First-principles data

Task: estimate the HSE06 ΔSCF on r2SCAN+rVV10 geometries result for a surface Zn atom (bonded to 3 O, and to F of the adsorbate; 1.0 Å below the adsorbate-free surface's top heavy atom; one of 3 alike) beside reacted MoF6 (split into F5MoO (with O from the slab, on Zn) and F (on Zn)) on wurtzite (B4) ZnO with a bare (10-10) surface (adsorbate coverage of 0.75 per nm²) (remark: its lab check passed, but had no case like this; other products may be lower).
Answer: Zn 2p3/2 BE shift from the substrate signal 0.23 eV

Task: estimate the HSE06 ΔSCF on r2SCAN+rVV10 geometries result for a surface Zn atom (bonded to 3 S, and to N of the adsorbate; 0.2 Å below the adsorbate-free surface's top heavy atom) beside intact adsorbed pyridine on bare zinc-blende ZnS(110) (adsorbate coverage of 0.82 per nm²) (remark: its lab check passed, but had no case like this).
Answer: Zn 2p3/2 BE shift from the substrate signal -0.28 eV